First-principles data

compound	space group	functional	single-crystal elastic constant C44 [GPa]	Hill-averaged Poisson ratio	longitudinal sound speed in the polycrystalline material [km s⁻¹]	isotropic aggregate VS [km s⁻¹]	θD from elastic constants [K]
BaInP	P3m1	PET-OMAD-S (machine-learned potential)	33.51	0.258	3.447	1.969	209.9